r²SCAN gives Ir₃PtSn₈ (Pm3̄m, #221) a density of 10.99 g/cm³, a mean distance to the nearest neighbour of 2.759 Å, a lattice constant a of 6.383 Å and a mean distance from the Ir site to its 8 nearest neighbours of 2.756 Å.

HSE gives LaZr₂Ir₂ (I4/mmm, #139) (at p = 1 GPa) a computed band gap of 0.00 eV.

GGA-PBEsol gives CrAuTe4 (P2/m) (remark: not the ground state) a magnetic moment of 0.46 μB per atom.

CHGNet 0.3.0 (machine-learned potential) predicts that Ga₄Sb₃P (P4̄3m, #215) (-4.5% axial strain in the [111] direction) has a volume of 26.7 Å³ per atom.